Simulation summary

Y4Co3Ga16 (P4/mmm) by r2SCAN, with faces that a learned potential relaxed and DFT didn't → formation energy of a 5 nm particle, from slabs that a learned potential relaxed and DFT didn't -0.314 eV per atom